HSE12s gives CsGeBiBr6 (11-20) (space group P312) (10.9 Å thick layer) an electron affinity of 3.40 eV.

PBEsol predicts that In3BAs2Sb2 (010) (space group Cm) (6.3 Å thick layer) has an electron affinity of 4.71 eV.

PBEsol predicts that Rb2BaSn2Se4 (100) (space group C2/m) (8.1 Å thick layer) has an electron affinity of 3.32 eV.

HSE12s gives a slab cut parallel to the (100) plane of Ba2MgAsSb (thickness t ≈ 10 Å (ordered-cell indices), Sr substitution at the outermost Ba sites) an electron affinity of 2.70 eV.

r²SCAN gives HgGeSb2 (110) (space group I-42d) (9.0 Å thick layer) an electron affinity of 4.55 eV.

r²SCAN gives the (100) surface of Pb3SnSe4 (space group I4/mmm) (6.1 Å film) an electron affinity of 2.93 eV.

HSE06 predicts that PrAlH6 (11-20) (space group R-3m) (9.4 Å thick layer) has an electron affinity of 3.06 eV.

PBEsol predicts that the (100) surface of BaMg2As2 (space group I4/mmm) (4.3 Å film) has an electron affinity of 2.57 eV.

HSE06+D3(BJ) predicts that a sheet of VSnS4 (space group P2/c) (2 layers) has an electron affinity of 5.87 eV.

r²SCAN predicts that the (0001) surface of hexagonal YH3O3 (space group P63/m) (3.5 Å film) has an electron affinity of 0.96 eV.

r²SCAN predicts that Rb2AuCuTe2 (100) (space group C2/m) (8.0 Å thick layer) has an electron affinity of 1.92 eV.

LDA predicts that Ba2AuP (110) (space group Fm-3m) (11.0 Å thick layer) has an electron affinity of 2.84 eV.

r²SCAN gives CdO (0001) (space group P63/mmc) (7.1 Å thick layer) an electron affinity of 4.61 eV.

HSE06 gives Ag4TeO5 (001) (space group I4/m) (7.8 Å thick layer) an electron affinity of 5.04 eV.

r²SCAN predicts that YCuO3 (010) (space group Pbcm) (12.1 Å thick layer) has an electron affinity of 4.84 eV.

HSE06 gives the neutral point defect V_O (next to 3 Pd) in a sheet of Pd2GeO6 (27-atom simulation cell) (remark: doubtful) an electron affinity of 6.85 eV.

HSE12 gives In2AlP3 (110) (space group Cmc21) (8.0 Å thick layer) an electron affinity of 3.31 eV.

r2SCAN+D3(BJ) predicts that a 2D slab of WMo2S5Te (space group Cm) (layer count 3) (remark: doubtful) has an electron affinity of 3.73 eV.

PBEsol predicts that ZnTe (100) (space group P42/mnm) (14.8 Å thick layer) has an electron affinity of 3.66 eV. Measurements on ZnTe (zincblende, F-43m) find an electron affinity of 3.53 eV (300 K).

PBEsol gives GaAlAsSb (100) (space group Pmm2) (10.5 Å thick layer) an electron affinity of 4.33 eV.

optB88-vdW predicts that the (010) surface of Ag2ZnSiS4 (space group Pmn21) (13.8 Å film) has an electron affinity of 3.61 eV.

PBE0@PBE gives β-cristobalite-type GeO2 (110) (space group I-42d) (5.4 Å thick layer) an electron affinity of 4.73 eV.

HISS predicts that a 2D slab of Bi2Sb2S3Se3 (space group Pmc21) (layer count 2) (remark: doubtful) has an electron affinity of 4.30 eV.

optPBE-vdW gives the (100) surface of CsRbSb2S4 (space group C2) (15.8 Å film) an electron affinity of 2.68 eV.

HSE06 gives RbMgSb (100) (space group P4/nmm) (21.8 Å thick layer) an electron affinity of 2.22 eV.

PBEsol predicts that BaAg2GeS4 (001) (space group I222) (8.0 Å thick layer) has an electron affinity of 3.58 eV.

r2SCAN+D3(BJ) gives ordered Sr0.8Ca0.2O (001) (space group I4/m) (5.1 Å thick layer) an electron affinity of 0.92 eV.

r²SCAN gives Rb2RuCl4Br2 (100) (space group I4/mmm) (14.2 Å thick layer) (remark: doubtful: the run may have ended in a false, metastable or unconverged electronic or spin state) an electron affinity of 5.81 eV.

r²SCAN predicts that the (010) surface of AgCdGaTe3 (space group Cm) (6.7 Å film) has an electron affinity of 3.89 eV.

r2SCAN-L predicts that a sheet of Pt2S3Se (space group Cm) (2 layers) (remark: doubtful) has an electron affinity of 5.03 eV.

r2SCAN+D3(BJ) gives Zn2SnGeAs4 (100) (space group I-4) (8.6 Å thick layer) an electron affinity of 4.81 eV.

HSE06 predicts that CuGeO3 (010) (space group P21/c) (6.8 Å thick layer) has an electron affinity of 4.78 eV.